Calculated properties

GGA-PBEsol gives Nb2O8TiZr (I4/mmm, tetragonal) (remark: doubtful: the cell and its end members may not have kept one structure) an enthalpy of mixing ΔH_mix from the P4/mmm end members NbZrO4 and NbTiO4 of 3.729 meV/atom.